DFT-r2SCAN gives GaInZn5O8 (P2/m) a total magnetic moment per atom of 0.00 μB per atom.

DFT-r2SCAN predicts that GaNaSi (P4/nmm) has a total magnetic moment per atom of 0.00 μB per atom.

r²SCAN+rVV10 predicts that ScTiSb (P-62m) has a total magnetic moment per atom of 0.00 μB per atom.

DFT-r2SCAN gives IrThGe (P63/mmc) a total magnetic moment per atom of 0.00 μB per atom.

DFT-r2SCAN gives Mn2YB2C (I4/mmm) a total magnetic moment per atom of 0.00 μB per atom.

r²SCAN+rVV10 predicts that MnIn31As31Se (Cm) has a total magnetic moment per atom of 0.00 μB per atom.

DFT-r2SCAN gives Ta7Ni18Pd3 (P21/m) a total magnetic moment per atom of 0.00 μB per atom.

HSEsol gives Cu16Zn7InSn8PTe7Se24 (Cm) a total magnetic moment per atom of 0.00 μB per atom.